roubaultite (Cu2U3O8(CO3)2(OH)2·4H2O) by r2SCAN+rVV10 => 11 component of the elastic stiffness tensor in Voigt notation 129 GPa, 12 component of the elastic stiffness tensor in Voigt notation 30.1 GPa, 13 component of the elastic stiffness tensor in Voigt notation 30.5 GPa, 22 component of the elastic stiffness tensor in Voigt notation 71.8 GPa, 23 component of the elastic stiffness tensor in Voigt notation 42.8 GPa, 33 component of the elastic stiffness tensor in Voigt notation 64.5 GPa
TlCu4S3 in P4/mmm by r²SCAN => reflectance (λ = 450 nm) 25 %, reflectance (λ = 550 nm) 31 %, reflectance (λ = 633 nm) 27 %, reflectance (λ = 650 nm) 25 %